Crystal & Symmetry & Method & Result \\
\hline
W3Se4S2 & P-6m2, no. 187 & r²SCAN & electron density-of-states effective mass 0.94 mₑ; lightest principal electron mass 0.30 mₑ; CB to CB+1 separation ΔE at the CBM k-point 1.04 eV; m*_DOS,h 1.34 mₑ; mh* along the lightest direction 0.64 mₑ; splitting between the top two valence bands at the VBM 0.34 eV \\
VOBr & Pmmn, no. 59 & r²SCAN+rVV10 & electron density-of-states effective mass 7.20 mₑ; lightest principal electron mass 1.73 mₑ; largest principal value of the conduction-band effective mass tensor 41.73 mₑ; CB to CB+1 separation ΔE at the CBM k-point 0.15 eV; m*_DOS,h 11.03 mₑ; mh* along the lightest direction 4.75 mₑ \\
CsSnSe3 & P-1, no. 2 & r²SCAN+rVV10 & electron density-of-states effective mass 0.75 mₑ; lightest principal electron mass 0.30 mₑ; largest principal value of the conduction-band effective mass tensor 1.66 mₑ; CB to CB+1 separation ΔE at the CBM k-point 1.08 eV; m*_DOS,h 1.99 mₑ; mh* along the lightest direction 1.01 mₑ \\
SrBe2N2 & I4/mcm, no. 140 & r²SCAN & electron density-of-states effective mass 0.48 mₑ; lightest principal electron mass 0.24 mₑ; largest principal value of the conduction-band effective mass tensor 0.69 mₑ; CB to CB+1 separation ΔE at the CBM k-point 1.33 eV; m*_DOS,h 6.56 mₑ; mh* along the lightest direction 1.70 mₑ \\
CuZrTaS5 & Cmc2_1, no. 36 & r²SCAN+rVV10 & electron density-of-states effective mass 1.73 mₑ; lightest principal electron mass 0.21 mₑ; largest principal value of the conduction-band effective mass tensor 10.4 mₑ; CB to CB+1 separation ΔE at the CBM k-point 0.06 eV; m*_DOS,h 0.84 mₑ; mh* along the lightest direction 0.20 mₑ \\
Li4CuCl5 & I4/mmm, no. 139 & r²SCAN+rVV10 & electron density-of-states effective mass 0.73 mₑ; lightest principal electron mass 0.43 mₑ; largest principal value of the conduction-band effective mass tensor 3.40 mₑ; CB to CB+1 separation ΔE at the CBM k-point 2.29 eV; m*_DOS,h 2.66 mₑ; mh* along the lightest direction 0.66 mₑ \\
InSeBr & C2/m, no. 12 & r²SCAN+rVV10 & electron density-of-states effective mass 0.31 mₑ; lightest principal electron mass 0.27 mₑ; largest principal value of the conduction-band effective mass tensor 0.40 mₑ; CB to CB+1 separation ΔE at the CBM k-point 0.34 eV; m*_DOS,h 2.55 mₑ; mh* along the lightest direction 0.44 mₑ \\
MgCd(OH)4 & P-3m1, no. 164 & r²SCAN+rVV10 & electron density-of-states effective mass 0.42 mₑ; lightest principal electron mass 0.36 mₑ; largest principal value of the conduction-band effective mass tensor 0.60 mₑ; CB to CB+1 separation ΔE at the CBM k-point 2.63 eV; m*_DOS,h 8.10 mₑ; mh* along the lightest direction 2.20 mₑ \\